Calculations on the (0001) facet of HfTa4C4As (No. 194) with r2SCAN yield a surface energy γ of 1.4 J/m^2.